Simulation summary

HSE12 run on Mn2Co3Pt2Ni [I-4m2, tetragonal] finished: calculated band gap = 0.00 eV
BEEF-vdW run on MgCo6GaC2 [Fm-3m, cubic], +3% [111] uniaxial strain, lateral dimensions fixed finished: calculated band gap = 0.00 eV
r2SCAN0 run on ZnGa2Se4 [Fd-3m, cubic], -4.5% axial strain in the [110] direction finished: calculated band gap = 1.95 eV [experiment: unstrained ZnGa2Se4 (phase not stated): band gap 2.2 eV (298 K, approximate)]
HSE06+D3(BJ) run on CSe2 [Cmce, orthorhombic], at a pressure of 3 GPa finished: calculated band gap = 1.85 eV
HSE06+D3(BJ) run on C4HN5 [P2_1/c, monoclinic] finished: calculated band gap = 5.17 eV
HSE06@PBE run on B2PAs [P3m1], +1.2% biaxial strain in the (0001) plane finished: calculated band gap = 1.65 eV
DFT-PBEsol run on AuAlO2 [Pna2_1, orthorhombic], in the AgAlO2 lattice finished: calculated band gap = 0.80 eV
N12 run on Ga2ScAl3N4P2 [Cm, monoclinic], +2% equibiaxial strain in (001), other strain components zero (remark: doubtful: the gap is so narrow that the bands may be crossed or inverted) finished: calculated band gap = 0.12 eV